DFT results

We ran HSEsol+SOC on Bi1 Sc5 [Cmmm, no. 65] and found that its theoretical band gap is 0.00 eV.
When a neutral Cu vacancy defect ($\mathrm{Vac_{Cu}}$) (7-fold site) in Cu3 Ga2 Y1 [P6$_{3}$/mmc, no. 194] (calculated in a cell of 36 atoms) is calculated with DFT (r2SCAN), the average outward displacement of the defect's nearest neighbors is -0.143 Å and the largest displacement of a host atom is 0.317 Å.
When a Ni-on-Mn substitution ($\mathrm{Ni_{Mn}}$) in Cs1 F4 Mn1 [P4/n, no. 85] (1 of 4 replaced) is calculated with DFT (PBEsol), the substitution energy E$_{sub}$ is 2.88 eV.
When a neutral Sn vacancy (site 2 of 2) in Zr2TiSn2Se10 [P3m1] (45-atom cell, from the pure elements) is calculated with r2SCAN+rVV10+SOC (remark: doubtful: it includes the strain energy of another functional's geometry), the formation enthalpy is 2.95 eV.
When a Br-on-Se substitution ($\mathrm{Br_{Se}}$) (next to 2 Hf and 1 Te) in a sheet of Hf1 Se4 Te1 (1 of 24 replaced) is calculated with hybrid DFT (HSE06) (remark: doubtful: it includes the strain energy of another functional's geometry), the substitution energy E$_{sub}$ is 0.31 eV.
When a La-on-Ba substitution ($\mathrm{La_{Ba}}$) in Ba1 Bi1 H1 K2 [P2/m, no. 10] (1 of 6 replaced) is calculated with MS2, the theoretical largest spacing between adjacent energy levels near the Fermi level is 0.503 eV and the theoretical highest occupied to lowest unoccupied eigenvalue gap is 0.000 eV.
We ran SCAN on Ag2 Mg1 Si1 Te4 [I$\bar{4}$2m, no. 121] and found that its m$_{e}$* is 0.13 m₀.
We ran DFT (r2SCAN) on a neutral O interstitial in Au5Ag [Amm2] (36-atom cell) and found that its largest displacement of a host atom is 0.244 Å.
We ran DFT (LDA) on the (001) face of rocksalt CrN (4.1 Å slab) (remark: not the ground state; doubtful: it includes the strain energy of another functional's geometry) and found that its γ$_{surf}$ is 0.97 J/m^2.
When a neutral Ag interstitial in Pd6AgBi [P4/mmm] (32-atom cell) is calculated with r2SCAN+SOC, the D(E) averaged from about 0.4 eV below to about 0.4 eV above E$_{F}$ is 0.640 states/eV per atom.
We ran vdW-DF2 on BaSn2O3 [Cmcm] and found that its m$_{e}$* is 0.33 m₀.
We ran hybrid DFT (HSE06) on the (101) face of Hf2 Ir3 Mg1 [P4/mmm, no. 123] (6.0 Å slab) and found that its D(E) averaged from about 0.2 eV below to about 0.2 eV above E$_{F}$ is 0.478 states/eV per atom.